According to rev-vdW-DF2, CH3O adsorbed on Si/Ti-terminated C54-TiSi2(131) (axes a < b < c) has a total net Bader charge summed over the adsorbate atoms of -0.51 e, an adsorption-induced work function change at a coverage of one adsorbate per 1.11 nm² of -0.17 eV and a top harmonic vibrational frequency of the adsorbed species of 2969 cm^-1.

At the r²SCAN+rVV10 level, BuOH adsorbed on amorphous SiO2 with 4.1 Si-CH3 per nm² (molecular adsorption, coverage 0.69 nm⁻²) (remark: one small patch, and a learned potential made the glass) shows a q_ads (Bader, net) of 0.01 e and a ΔE_vac on adsorption of 0.08 eV.

At the rev-vdW-DF2 level, CH2C(O)CHC(CH)O adsorbed on the Mo(321) surface shows a total net Bader charge summed over the adsorbate atoms of -2.35 e, an adsorption-induced work function change at a coverage of one adsorbate per 1.11 nm² of -0.16 eV and a top harmonic vibrational frequency of the adsorbed species of 3063 cm^-1.

At the rev-vdW-DF2 level, CHCCHC adsorbed on the Ru(0001) surface shows a total net Bader charge summed over the adsorbate atoms of -0.95 e, an adsorption-induced work function change at a coverage of one adsorbate per 1.02 nm² of -0.44 eV and a top harmonic vibrational frequency of the adsorbed species of 3046 cm^-1.

At the r²SCAN+rVV10 level, NbCl5 precursor or reactant on a fluorinated monoclinic HfO2(-111) surface with 18.3 fluorine atoms per nm² (molecular adsorption, coverage 0.76 nm⁻²) (remark: partly dissociated, with a bond stretched by over 18%; the surface is metastable, as it has a lower form; a bond of the surface opens) shows a q_ads (Bader, net) of 0.17 e and a ΔE_vac on adsorption of -1.09 eV.

At the r²SCAN+rVV10 level, Ta(NtBu)(NEt2)3 adsorbed on amorphous Al2O3 with 7.2 OH per nm² (molecular adsorption, coverage 0.45 nm⁻²) (remark: one small patch, and a learned potential made the glass; the surface is metastable, as it has a lower form; at best metastable, as a reacted form is lower in r2SCAN+rVV10) shows a q_ads (Bader, net) of 0.05 e and a ΔE_vac on adsorption of -0.02 eV.

At the rev-vdW-DF2 level, CCCHCHCHO adsorbed on the Cu(111) surface shows a total net Bader charge summed over the adsorbate atoms of -0.79 e, an adsorption-induced work function change at a coverage of one adsorbate per 0.9 nm² of -0.78 eV and a top harmonic vibrational frequency of the adsorbed species of 3099 cm^-1.

At the rev-vdW-DF2 level, CH3N(CH2)CCH2 on the Si-terminated (111) surface of NiSi2 shows a total net Bader charge summed over the adsorbate atoms of -1.88 e, an adsorption-induced work function change at a coverage of one adsorbate per 1.15 nm² of -0.54 eV and a top harmonic vibrational frequency of the adsorbed species of 3015 cm^-1.

At the r²SCAN+rVV10 level, BuPO3H2 adsorbed on bare Co(0001) (molecular adsorption, coverage 0.68 nm⁻²) shows a q_ads (Bader, net) of -0.06 e, a change in work function on adsorption (ΔΦ) of -0.92 eV and a magnitude of the net Hirshfeld spin moment on the adsorbate of 0.05 Bohr magnetons.

According to rev-vdW-DF2, Nb(CH2) adsorbed on Si-terminated NbSi2(10-12) has a total net Bader charge summed over the adsorbate atoms of -0.30 e, an adsorption-induced work function change at a coverage of one adsorbate per 1.53 nm² of -0.53 eV and a top harmonic vibrational frequency of the adsorbed species of 2988 cm^-1.

At the rev-vdW-DF2 level, Ni(cyclo[CCHCHCHCH]) adsorbed on Ni-terminated δ-Ni2Si(100) (axes b < a < c) shows a total net Bader charge summed over the adsorbate atoms of -0.60 e, an adsorption-induced work function change at a coverage of one adsorbate per 1.05 nm² of -0.42 eV and a top harmonic vibrational frequency of the adsorbed species of 3077 cm^-1.

According to rev-vdW-DF2, atomic H adsorbed on Si-terminated CoSi2(111) precovered with 1.3 Co(Cp) per nm² (1.49 nm² cell) has a total net Bader charge summed over the adsorbate atoms of -0.43 e, a ΔΦ_ads of -0.05 eV and a top harmonic vibrational frequency of the adsorbed species of 1534 cm^-1.

At the rev-vdW-DF2 level, Ru(CH3NC(CH3)NCH2) adsorbed at the (100) face of RuAl with Al termination shows a total net Bader charge summed over the adsorbate atoms of -2.62 e, an adsorption-induced work function change at a coverage of one adsorbate per 1.07 nm² of -0.30 eV and a top harmonic vibrational frequency of the adsorbed species of 3056 cm^-1.

At the r²SCAN+rVV10 level, HCHO adsorbed on hydroxylated anatase TiO2(001), with 4.7 terminal OH per nm² (coverage 0.78 per nm², intact) (remark: the real surface's reconstruction is left out; at best metastable, as a reacted form is lower in r2SCAN+rVV10) shows a q_ads (Bader, net) of 0.03 e and a ΔE_vac on adsorption of -0.18 eV.

At the rev-vdW-DF2 level, HCO on the Al-terminated (001) surface of θ-phase CuAl2 shows a total net Bader charge summed over the adsorbate atoms of -1.99 e, an adsorption-induced work function change at a coverage of one adsorbate per 1.46 nm² of 0.20 eV and a top harmonic vibrational frequency of the adsorbed species of 2920 cm^-1.

According to r²SCAN+rVV10, SiCl4 on Si(100)-(2×1) where every dimer carries one NH2 on one atom and one H on the other, the NH2 always on the same side of the row (molecular adsorption, coverage 0.85 nm⁻²) has a q_ads (Bader, net) of -0.07 e and a ΔE_vac on adsorption of 1.04 eV.

According to rev-vdW-DF2, adsorbed Hf(CH3)2 on the silicon-terminated (210) surface of HfSi (indexed with b < c < a) has a total net Bader charge summed over the adsorbate atoms of 0.08 e, an adsorption-induced work function change at a coverage of one adsorbate per 1.07 nm² of -0.68 eV and a top harmonic vibrational frequency of the adsorbed species of 2917 cm^-1.

At the rev-vdW-DF2 level, IrH(PF3) on the silicon-terminated IrSi(011) surface, Miller index referred to axes b < a < c shows a total net Bader charge summed over the adsorbate atoms of -0.63 e, an adsorption-induced work function change at a coverage of one adsorbate per 1.57 nm² of 0.22 eV and a top harmonic vibrational frequency of the adsorbed species of 2090 cm^-1.

At the rev-vdW-DF2 level, Ta(CH3)I4 on the Al-terminated (110) surface of Al3Ta shows a total net Bader charge summed over the adsorbate atoms of -1.75 e, an adsorption-induced work function change at a coverage of one adsorbate per 1.4 nm² of 0.53 eV and a top harmonic vibrational frequency of the adsorbed species of 2996 cm^-1.

At the rev-vdW-DF2 level, Si(CH3)2(OC(CH3)(CHC(CH3)(O))) adsorbed on the Ir(111) surface shows a total net Bader charge summed over the adsorbate atoms of 0.27 e, an adsorption-induced work function change at a coverage of one adsorbate per 1.61 nm² of -0.89 eV and a top harmonic vibrational frequency of the adsorbed species of 3062 cm^-1.

According to r²SCAN+rVV10, HexSH adsorbed on amorphous Si3N4 with 4.3 NH2 and 4.3 NH per nm² (coverage 0.86 per nm², intact) (remark: one small patch, and a learned potential made the glass; the surface is metastable, as it has a lower form) has a q_ads (Bader, net) of -0.03 e and a ΔE_vac on adsorption of 0.07 eV.

At the rev-vdW-DF2 level, CH2CHCH adsorbed on Si-terminated MnP-type RhSi(011) (axes b < a < c) shows a total net Bader charge summed over the adsorbate atoms of -1.27 e, an adsorption-induced work function change at a coverage of one adsorbate per 1.58 nm² of -0.20 eV and a top harmonic vibrational frequency of the adsorbed species of 3042 cm^-1.

According to r²SCAN+rVV10, AlMe2Cl adsorbed on TiN(111), with a full layer of O in the places of the next N, and H on one O in three (coverage 1.08 per nm², intact) (remark: an idealized termination) has a q_ads (Bader, net) of 0.12 e and a change in work function on adsorption (ΔΦ) of 1.24 eV.

At the rev-vdW-DF2 level, surface-bound SiICH3 on (10-11)-oriented hexagonal MoSi2 with silicon termination shows a total net Bader charge summed over the adsorbate atoms of -0.04 e, an adsorption-induced work function change at a coverage of one adsorbate per 1.07 nm² of -0.44 eV and a top harmonic vibrational frequency of the adsorbed species of 3032 cm^-1.

At the rev-vdW-DF2 level, CH3CH(C)NCHCNCCH adsorbed on Ni(111) shows a total net Bader charge summed over the adsorbate atoms of -1.12 e, an adsorption-induced work function change at a coverage of one adsorbate per 0.85 nm² of -0.96 eV and a top harmonic vibrational frequency of the adsorbed species of 3024 cm^-1.

At the rev-vdW-DF2 level, MoO2(NH)Cl adsorbed on the Mo/N-terminated (001) surface of β-Mo2N (remark: the program warned about an electronic state) shows a total net Bader charge summed over the adsorbate atoms of -1.76 e, an adsorption-induced work function change at a coverage of one adsorbate per 1.08 nm² of 0.38 eV and a top harmonic vibrational frequency of the adsorbed species of 3400 cm^-1.

According to r²SCAN+rVV10, ZrCl4 adsorbed on Si0.5Ge0.5(100) with OH on the Si and H on the Ge of each dimer, on alternate sides of the row (molecular adsorption, coverage 0.82 nm⁻²) (remark: one random arrangement of the alloy) has a q_ads (Bader, net) of -0.06 e and a ΔE_vac on adsorption of 0.75 eV.

At the rev-vdW-DF2 level, the Ni(CH3N(CH3)CH2C(CH3)O) fragment adsorbed on the (110) surface of NiAl terminated by both aluminum and nickel shows a total net Bader charge summed over the adsorbate atoms of -0.77 e, an adsorption-induced work function change at a coverage of one adsorbate per 0.94 nm² of -1.42 eV and a top harmonic vibrational frequency of the adsorbed species of 3057 cm^-1.

According to r²SCAN+rVV10, BuSH adsorbed on bare cubic TaN(100), distorted (molecular adsorption, coverage 0.65 nm⁻²) (remark: the thin slab distorts; the surface is metastable, as it has a lower form) has a q_ads (Bader, net) of -0.03 e and a change in work function on adsorption (ΔΦ) of -0.57 eV.

According to r²SCAN+rVV10, C2H4 adsorbed on a free monolayer of MoS2, with one top S in 16 missing (coverage 0.72 per nm², intact) has a q_ads (Bader, net) of 0.00 e and a ΔE_vac on adsorption of -0.01 eV.

At the rev-vdW-DF2 level, CH3NH adsorbed on Ru/Si-terminated CsCl-type RuSi(110) shows a total net Bader charge summed over the adsorbate atoms of -0.61 e, an adsorption-induced work function change at a coverage of one adsorbate per 0.97 nm² of -0.68 eV and a top harmonic vibrational frequency of the adsorbed species of 3361 cm^-1.

According to rev-vdW-DF2, cyclo[CH2CH2CH2CH2CH] adsorbed on Sc/Si-terminated ScSi(010) (axes c < a < b) (remark: the program warned about an electronic state) has a total net Bader charge summed over the adsorbate atoms of -0.70 e, an adsorption-induced work function change at a coverage of one adsorbate per 1.16 nm² of -0.19 eV and a top harmonic vibrational frequency of the adsorbed species of 2989 cm^-1.